Task: estimate the RPBE on rescaled r²SCAN geometries result for a free-standing [100] nanowire (d = 0.83 nm) of ZrSi₂ [Cmcm, #63] (12-atom Zr₄Si₈ repeat unit, axial transport at 300 K) (remark: not checked against measurements; partly reconstructed from the ideal cut).
Answer: ballistic conductance 2.04 G₀, ballistic conductance per unit area 0.287 ×10¹⁵ S/m², ballistic conductance per area normalized to the bulk value 0.841 and conductivity relative to bulk at the same constant relaxation time 0.447

Task: estimate the HSE result for the Sc_Si-Sc_Si complex in 4H-SiC (on two quasi-cubic Si lattice sites, total spin moment 0 μB in the 0 charge state and 1 μB in the -1 charge state, a metastable rather than ground state in the -1 charge state) (remark: the spin is unsure; may be a broken-symmetry spin state; such values missed their lab check).
Answer: PL FWHM (0 K, electron capture, initial charge 0) 0.39 eV

Q: What does G0W0@ωB97X-D3(BJ)//ωB97X-D3(BJ) give for gaseous AlCl3(NCMe) (name: (acetonitrile)trichloroaluminium) (remark: not checked against measurements)?
A: The E_B of occupied level 8 (numbered from the HOMO, degenerate levels grouped) is 18.0 eV, the E_B of occupied level 9 (numbered from the HOMO, degenerate levels grouped) is 19.6 eV, the E_B of occupied level 10 (numbered from the HOMO, degenerate levels grouped) is 24.2 eV, the E_B of occupied level 11 (numbered from the HOMO, degenerate levels grouped) is 26.9 eV and the E_B of occupied level 12 (numbered from the HOMO, degenerate levels grouped) is 31.3 eV.

Q: What does r²SCAN molecular dynamics give for the recoil ejection of SiCl3 from the surface of HCl-treated Si(111) (starting termination of one H per top Si, uptake of 5.2 HCl per nm²) (kick along the outward normal to the group SiCl3 as a whole, which has 1 Si-Si bond to the surface and whose Si lies 1.72 Å below the highest atom, 1.15 nm² cell at 0 K, one trajectory after a recoil of 6.102 eV, the departing fragment being the kicked atoms with any ligands that hung on them, less any that have broken away)?
A: The maximum restoring force on the departing fragment is 1.98 eV/Å and the height gained by the departing fragment at the maximum pull-back force is 1.88 angstrom.

Task: estimate the r²SCAN result for an ordered alloy with As substituting for 1 of 16 Cu atoms in Cu [Fm3̄m, #225] (neutral Im-3m Cu₁₅As cell, [110] uniaxial tensile loading, all other stresses relaxed to zero).
Answer: lateral strain in the [001] direction at 1% elongation -0.8 %, lateral strain in the [001] direction at 2.5% elongation -2.1 %, lateral strain in the [001] direction at 5% elongation -4.4 %, lateral strain in the [001] direction at 6.2% elongation -5.7 %, lateral strain in the [001] direction at 7.5% elongation -7.0 % and lateral strain in the [001] direction at 8.8% elongation -8.4 %

Q: What does HSE06+D3(BJ)//r²SCAN+rVV10 give for a single W adatom on monolayer h-BN under 3% of biaxial tension (remark: the same calculation in r2SCAN+rVV10 missed its lab check on metal adatoms; D3's coefficients switch near this geometry; functionals disagree on its spin)?
A: The atomic adsorption energy with respect to the isolated atom (negative means binding) is -0.430 eV.

Task: estimate the HSE06 on r²SCAN geometries result for a Ga atom (bonded to 4 O; 2.15 Å from the defect) at an O vacancy (charge +2; the missing O was bonded to 2 Ga and 1 Zn; nearest metals Ga at 2.2 Å, Zn at 2.5 Å, Ga at 2.9 Å, Ga at 3.0 Å and Ga at 3.2 Å) in amorphous indium gallium zinc oxide with an atomic ratio of In:Ga:Zn = 1:4:1 (remark: such values missed their lab check; a learned potential made the glass; includes a lasting rearrangement of the glass).
Answer: gallium-71 quadrupolar coupling C_Q 19.4 MHz

Task: estimate the TASK result for V_Si near the interface of SiO₂ on the 4H polytype of SiC, (112̄0) face (0.7 Å from interface 1 inside the 4H-SiC, coordinated by 3 C and 1 O) (remark: one site in one model; the defect moves or rebonds away from this site; includes a wider rearrangement of the stack; the same calculation in HSE06 missed its lab check).
Answer: ε(+2/+1) − E_VBM, 4H-SiC 1.18 eV

Task: estimate the r²SCAN on r²SCAN+rVV10 geometries result for an isolated slab with 6 metal-atom layers built from bulk P21/c HfO₂ in the (1̄11) orientation (Hf-site La doping in the second metal layer, 2 La and 1 vacant O site per 44 Å² of film, uncapped) (remark: the same calculation in r2SCAN+rVV10 missed its lab check; includes a move of the O vacancy to the surface).
Answer: ΔE_seg referenced to the film's central layers (negative if exothermic) -0.304 eV per La

Task: estimate the LAK on r²SCAN geometries result for a metal with a share of the trapped electrons at an O vacancy holding one H (charge -1; with two electrons trapped on metals) in amorphous InGaZnO4 (remark: such values missed their lab check, which had only other elements; a learned potential made the glass; most sites may ionize in a larger cell; some sites aren't minima in HSE06; some sites include a lasting rearrangement of the glass; most sites are probably less stable than at charge +1).
Answer: mean magnitude of the nuclear quadrupole coupling constant C_Q of ¹¹⁵In over the 4 sites bonded to 4 O and 1 H 206 MHz and mean magnitude of the ¹¹⁵In quadrupolar coupling constant C_Q over the 8 sites coordinated by 5 O 215 MHz

Q: What does LAK on r²SCAN geometries give for a Ga atom (bonded to 4 O; 3.47 Å from the defect) at interstitial H (charge -1; as H on metal; nearest metals Ga at 1.6 Å, Ga at 2.9 Å, In at 3.4 Å, In at 3.4 Å and Ga at 3.5 Å) in amorphous indium-gallium oxide (1:5 In:Ga) (remark: such values missed their lab check; a learned potential made the glass; usually not the lowest form at this charge)?
A: The gallium-71 quadrupolar coupling C_Q is -16.2 MHz.

Task: estimate the HSEsol result for the F_O-Ga_Sn complex in rutile SnO₂ (global-minimum configuration found for each charge state) (remark: not checked against measurements).
Answer: lowest principal elastic dipole moment at charge 0 (positive sign: defect expands the lattice) -9.8 eV, intermediate principal elastic dipole component, charge 0 (sign convention: positive = expansive) -7.1 eV and highest principal component of the elastic dipole tensor, P_max (charge state 0, positive for expansion of the host) -0.3 eV

Task: estimate the LDA on r²SCAN+rVV10 geometries result for a Pca2_1 ZrO₂ (111) slab in vacuum (6 cation layers) (polar axis c, with 1 × (OH⁻ added on the positive face and H⁺ added on the negative face), doped with 1 La for Zr and 1 interstitial H per 46 Å² cell, dopants in the outermost cation layer at the polarization's positive face) (remark: the same calculation in r2SCAN+rVV10 missed its lab check).
Answer: ΔE_seg referenced to the film's central layers (negative if exothermic) -2.404 eV per La

Task: estimate the DD-PBE0 on HSE06 geometries result for the In_Ga-Mn_Ga complex in wurtzite GaN (spin-5/2 center with charge -1, near-Cs symmetry).
Answer: total spin population on the Ga atoms 0.12 electrons, total spin population on the In atoms 0.01 electrons, total spin population on the Mn atoms 4.51 electrons and total spin population on the N atoms 0.36 electrons

Q: What does TASK on r²SCAN geometries give for InAlP2 (P-4m2) with C on 3.12% of the In sites (3.4×10²⁰ cm⁻³) (ordered alloy, periodic array of neutral dopants, at the undoped r2SCAN lattice, site symmetry m, no spin-orbit coupling) (remark: not checked against measurements; another form is close in energy, and other methods may prefer it)?
A: The dopant-induced shift of the lowest split conduction-band-edge level in the minority spin channel is 0.010 eV, the minority-spin spectral weight of the lowest CBM sublevel is 56 %, the doping-induced conduction-band-edge shift ΔE_c for the second-lowest split component (minority spin) is 0.140 eV and the spectral weight of the second-lowest minority-spin level derived from the conduction-band edge is 29 %.

Task: estimate the r²SCAN with HSE06 band edges result for P on Al's site in luzonite Ga3AlAs4 [P-43m] (an ordered alloy).
Answer: ZPL of the conduction-band-to-defect transition (initial charge state +2) 0.96 eV, Franck–Condon shift for electron capture at charge +2 0.20 eV, average phonon energy ⟨ħω⟩ for electron trapping at a defect of charge +2 23 meV, lower-bound Huang-Rhys factor for capture of an electron by the defect with charge +2 8.7, classical nonradiative multiphonon (NMP) barrier for electron capture in charge state +2 0.70 eV and PL FWHM (300 K, electron capture, initial charge +2) 0.25 eV

Q: What does LAK on r²SCAN geometries give for an O atom (bonded to 2 In and 2 Zn; 2.98 Å from the defect) at interstitial H (charge -1; as a hydroxyl; nearest metals Zn at 2.3 Å, In at 2.5 Å, In at 2.7 Å, In at 2.8 Å and In at 2.9 Å) in amorphous indium-zinc oxide (2:1 In:Zn) (remark: such values missed their lab check; a learned potential made the glass; it may ionize in a larger cell; metals trap two of the electrons, and in HSE06 such forms are almost never as stable as charge +1)?
A: The ¹⁷O quadrupolar coupling constant C_Q is -1.38 MHz.

Q: What does harmonic transition-state theory on r²SCAN+rVV10//rev-vdW-DF2 give for the reaction Rh(acac)3* → Rh(CH3C(O)CHC(CH2)O)(acac)2* + H* on Rh(211) precovered with 5.6 O per nm² (1.78 nm² cell, acac: acetylacetonate) (remark: the same calculation in rev-vdW-DF2 missed its lab check on clean surfaces' barriers; any barrier to entering the layer is left out; the slab's lower magnetic state isn't used; may be too fast, as any rise to the separated fragments isn't counted)?
A: The log10(reaction probability per collision from the gas) at 300 °C, site blocking by the layer ignored is 0.0.

Q: What does rev-vdW-DF2 give for the reaction CuI* → Cu* + I* on Al-terminated θ-CuAl2(001) precovered with 6.2 C2H5 per nm² (1.46 nm² cell) (remark: this method puts whole depositions too far uphill; the surface itself rearranges; the layer rearranges into a higher form than its reference, and a lower one may exist; the layer rearranges into a lower form than its reference; an adsorbed atom has sunk below the surface; the layer has a lower arrangement that the search missed)?
A: The energy of reaction with all species adsorbed separately is -0.10 eV.

Task: estimate the GGA-PBEsol result for randomly placed Cr atoms on Mo sites in Mo [Im-3m] (25.0 per 100 lattice sites, begun with parallel moments) (remark: from only two cells).
Answer: mean absolute local magnetic moment 0.00 μB and maximum magnitude of the on-site magnetic moment 0.03 μB

Task: estimate the r²SCAN result for an In atom (bonded to 5 O; 2.66 Å from the defect) at an O vacancy holding two H (charge +2; as one H on metal and a hydroxyl; the missing O was bonded to 3 In and 1 Ga; nearest metals In at 2.1 Å, Ga at 2.2 Å, In at 2.2 Å, In at 2.5 Å and In at 3.4 Å) in amorphous indium-gallium oxide (3:1 In:Ga) (remark: not checked against measurements; a learned potential made the glass; without the cell's charged background, about 0.2 eV higher per unit of positive charge; with the core hole its sign may differ).
Answer: initial-state indium 1s core-electron binding energy minus its mean value in the film without defects 0.47 eV and defect-induced initial-state shift in the In 1s binding energy of the same atom 0.64 eV

Q: What does HSE give for the Al_Sc-N_O complex in cubic Sc₂O₃ (global-minimum configuration found for each charge state) (remark: the pair may not be bound; not checked against measurements)?
A: The lowest eigenvalue of the elastic dipole tensor in charge state -1, with the Fermi level at the VBM (positive for lattice expansion) is -6.7 eV, the intermediate principal double-force moment of the defect (elastic dipole, positive = expansive), charge -1, Fermi level at the top of the valence band is -6.2 eV and the elastic dipole tensor, max. principal value (q = -1, E_F at VBM, > 0 for expansion) is -3.0 eV.

Q: What does HSE06 (partly with r²SCAN force constants) + T-matrix give for interstitial Si in diamond-cubic Ge [Fd-3m] (charge +2) (remark: not checked against measurements; from a small supercell, whose images affect the defect strongly)?
A: The lowest phonon scattering resonance frequency (sharp or broad) from phase-shift analysis is 3.8 THz.

Q: What does HSE give for V_O + S near the interface of a-HfO₂ on a-Al₂O₃ (within non-crystalline Al₂O₃, 0.1 Å from interface no. 1) (remark: one site in one model; its depth differs with its charge; this method missed its lab check)?
A: The isotropic part of the 33S hyperfine tensor at the atom with the largest spin, charge state +3 is 19.2 MHz.

Task: estimate the PBEsol on rescaled r²SCAN geometries result for a free-standing (101̄0) nanofilm (thickness 1.2 nm) of Al₃Ir [P6₃/mmc, #194] (thickness 10 atomic layers, two Al-terminated surfaces, T = 300 K, I ∥ [0001]) (remark: not checked against measurements; partly reconstructed from the ideal cut).
Answer: ballistic conductance per unit width for a Fermi level shift of -0.2 eV 3.09 G₀/nm, ballistic conductance per unit width for a Fermi level shift of -0.1 eV 2.70 G₀/nm, ballistic conductance per unit width for a Fermi level shift of +0.1 eV 3.41 G₀/nm and ballistic conductance per unit width for a Fermi level shift of +0.2 eV 3.81 G₀/nm

Task: estimate the r²SCAN+rVV10 result for one N2 molecule in amorphous-phase Y₂Si₂O₇ (at one cell's bottleneck, in a ring of 2 Y, 3 Si and 5 O atoms, centred 1.71 Å from the nearest atom of the undisturbed glass, closest contact N to O 2.18 Å) (remark: a learned potential made the glass).
Answer: hop length d over the migration barrier 4.4 angstrom, max net atomic shift over the hop (glass atoms only) 0.6 angstrom, energy barrier for that single jump from its higher-energy side at coarser settings 1.28 eV and diffusion barrier of that individual hop from its more stable site, with coarser settings 1.78 eV

Task: estimate the r²SCAN result for an O atom (bonded to 3 In and 1 Ga; 3.77 Å from the defect) at interstitial H (charge -1; as H on metal; nearest metals Ga at 1.7 Å, In at 1.9 Å, Ga at 2.9 Å, Ga at 3.0 Å and In at 3.5 Å) in amorphous indium-gallium oxide (1:1 In:Ga) (remark: such values missed their lab check; a learned potential made the glass; usually not the lowest form at this charge).
Answer: ¹⁷O quadrupolar coupling constant C_Q 2.44 MHz and EFG tensor asymmetry 0.30

Task: estimate the rev-vdW-DF2 result for RuCl(CO)₂ on the Al/Ru-terminated (110) surface of RuAl.
Answer: shortest Ru–Al bond length between adsorbate and surface 2.51 angstrom, nearest-neighbor distance from adsorbate Ru to surface Ru 2.72 angstrom, shortest C–Ru bond length between adsorbate and surface 2.07 angstrom, shortest C–Al bond length between adsorbate and surface 2.32 angstrom, shortest O–Ru bond length between adsorbate and surface 2.35 angstrom and shortest Cl–Ru bond length between adsorbate and surface 2.44 angstrom

Q: What does r²SCAN+rVV10 give for the ligand transfer F* + Ga(NMe2)3 → NMe2* + GaF(NMe2)2, which hands NMe2 to a top Al atom (originally bonded to 4 F and 2 O) on amorphous AlOF (1.39 nm² cell) (remark: not checked against measurements; one site of one small amorphous model; the starting site has a lower form)?
A: The binding energy of the reactant on the surface before reaction (negative if bound) is -3.47 eV, the energy change of reaction, separated reactants to products after desorption is 0.02 eV, the energy change from the separated reactants to the products as adsorbed, desorption not included is -2.10 eV and the desorption energy of the gaseous reaction product is 2.12 eV.

Q: What does r²SCAN+rVV10 give for the reaction Si-H + HBr → Si-Br + H2 of one molecule with one Si-H bond in hydrogenated amorphous silicon carbonitride (SiCN:H) with 21% H (modelled as Si46N32C26H28) (at one 1.49 Å bond picked for a low transition state, with the attacked Si bonded to H at 1.49, N at 1.81, C at 1.94 and C at 2.13 Å, and the leaving H to 1 Si, before the molecule comes) (remark: the glass is a bond-switching model)?
A: The atoms-in-molecules (AIM) charge on the Si undergoing attack is 2.63 e and the Bader charge on the leaving H atom is -0.67 e.

Q: What does B3LYP-D4/C-PCM with 12 explicit outer waters give for aqueous [Cd(C4H5O6)(H2O)6]⁺ (capped trigonal prismatic, singlet, ligand bound by 1 carboxyl O, protonated at alcohol O ×2 and carboxyl O; ligand, in any protonation state: L-tartrate)?
A: The mean length of the Cd–O bonds to the ligand's carboxyl donors is 2.397 angstrom, the mean bond length ⟨Cd–O_w⟩ is 2.410 angstrom, the number of H-bonds donated to outer-shell waters is 11 and the total number of HBs accepted from the outer solvating waters is 5.

Q: What does G0W0@ωB97X-D3(BJ)//ωB97X-D3(BJ) give for gaseous InMe(NMe2) (name: (dimethylamido)(methyl)indium) (remark: not checked against measurements)?
A: The E_B of occupied level 1 (numbered from the HOMO, degenerate levels grouped) is 7.4 eV, the E_B of occupied level 2 (numbered from the HOMO, degenerate levels grouped) is 7.8 eV, the E_B of occupied level 3 (numbered from the HOMO, degenerate levels grouped) is 9.7 eV, the E_B of occupied level 4 (numbered from the HOMO, degenerate levels grouped) is 10.3 eV, the E_B of occupied level 5 (numbered from the HOMO, degenerate levels grouped) is 12.1 eV and the E_B of occupied level 6 (numbered from the HOMO, degenerate levels grouped) is 12.6 eV.